Computed values

Formula  Symmetry  System  Method  Remark  Result  lab value
SbAsTe3  C2/m  -  strained cells' stresses (r²SCAN+rVV10)  -  longitudinal modulus, as AMSET was given it 52 GPa  -
Mg3As2I12  P2  -  HSE  -  calculated band gap 2.94 eV  -
BaNiF6  R-3m  element: F  r²SCAN-L  -  mean shielding of ¹⁹F 357 ppm; spread of ¹⁹F's shielding between its sites 0 ppm  -
Ag2BiZn2AlTe2O12  I41/acd  -  r²SCAN  -  bulk modulus 125 GPa  -
ZnAl5Si  R3m  -  r²SCAN  -  spin polarisation of the current, negative for the minority spin 0.00 %; lowest plasma frequency of any direction 9.59 eV; highest plasma frequency of any direction 9.82 eV; resistivity times mean free path 7.0 10⁻¹⁶ Ω m²; resistivity times mean free path, along the best axis 6.7 10⁻¹⁶ Ω m²; resistivity times mean free path, along the worst axis 7.5 10⁻¹⁶ Ω m²  -
SrPbO2  P21/m  -  r²SCAN+rVV10  -  density 7.05 g/cm³; energy above competing phases 28 meV/atom; cohesive energy 4.82 eV/atom  -
MgNiO2  P4/mmm  temperature: 300  Boltzmann equation in PET-OMat, on a structure that the potential relaxed and DFT didn't  without scattering by spins  lattice thermal conductivity along b at 300 K by the Boltzmann equation in a learned potential 34.07 W/(m K); lattice thermal conductivity along c at 300 K by the Boltzmann equation in a learned potential 30.92 W/(m K)  -
sulvanite (Cu3VS4)  -  -  HSE  -  calculated least direct gap 2.38 eV  -
Sn7Sb2Te2  R-3m  (01-18) surface plane  GGA-PBEsol  perhaps lowered by a distortion  surface energy 0.38 J/m²  -
WReO4  P21212  -  r²SCAN+U  -  formation energy -1.82 eV per atom  -
CaDy2Ta2WN6  Cmcm  -  r²SCAN  -  bulk modulus 260 GPa  -
BaNb3VO6  P4mm  -  r²SCAN  the magnetic order is undecided  largest atomic moment 1.36 μB; magnetisation 0.00 T; size of the spin polarisation at Fermi level 0.00 %; lead of parallel spins over the best other order -1.5 meV per magnetic atom  -
CaCuPt2O6  C2/m  -  Boltzmann equation in the hybrid HSE06  -  share of the lattice thermal conductivity that is tunnelling between modes at 300 K by the Boltzmann equation in HSE06 1.33 %; mean width of the phonons, as a share of their frequency, at 300 K by the Boltzmann equation in HSE06 1.21 %  -
AgAl3  Pm-3m  -  r²SCAN, from the Fermi surface  -  mean plasma frequency 10.51 eV  -
HgGe5Si2SbAs  Imm2  -  r²SCAN  -  magnetic moment 0.00 μB per atom  -
Y4SbTe3  Pm-3m  -  r²SCAN  -  density 6.07 g/cm³; energy above competing phases 15 meV/atom; cohesive energy 4.75 eV/atom; states at Fermi level 0.51 per eV per atom  -
RhVO4  Cmcm  temperature: 300, grain: 50  Boltzmann equation in PET-MAD, on a structure that the potential relaxed and DFT didn't  -  mean lattice thermal conductivity in grains of 50 nm at 300 K by the Boltzmann equation in a learned potential 10.27 W/(m K)  -
CuPt-ordered Ga2AsP  R3m  -  HSE  -  calculated band gap 1.86 eV  GaP0.5As0.5 (alloy, F-43m): band gap 2.05 eV
NiPtPb2  P-3m1  -  r²SCAN, intrinsic part, bands filled at 300 K  -  spin Hall conductivity in r2SCAN 205 ħ/e S/cm; spin Hall conductivity in r2SCAN with the spin along its own flow 198 ħ/e S/cm  -
Hf3Zr4GeO16  P-4  -  MPB, on r²SCAN with the gap of HSE06  -  shortest wavelength at which a waveguide's dispersion is anomalous 506 nm  -
Ca2Nd2TeSe3  I4/mmm  -  r²SCAN, for the best-conducting or the mean polarisation  -  energy of the lowest plasmon for the best-conducting or the mean polarisation 1.86 eV  -
CuFeSe2  I-42d  -  HSE  -  calculated band gap 1.40 eV  -
AlSi3C3N  Pmm2  wavelength: 355, thickness: 2000, diameter: 80, bias: 5, gap: HSE06, bands: semilocal  a photodiode's simulation (drift-diffusion, with HSE06's gap and AMSET on r²SCAN's bands)  -  photodiode bandwidth 11.11 GHz; quantum efficiency at 355 nm 84 %; bandwidth-efficiency product 9.31 GHz; saturation current density 1241.1 A/cm²  -
Zr2Ru6B  Fm-3m  (211) surface plane  GGA-PBEsol  -  work function 4.42 eV  -